Calculated properties

Within r2SCAN+rVV10, Na2SrThSe4 (space group P2/m, monoclinic) is found to have a VB1–VB2 splitting of 0.01 eV.

Within r2SCAN, γ-Rh2Zn11 is found to have an electronic density of states at the Fermi level N(EF) of 0.28 per eV per atom.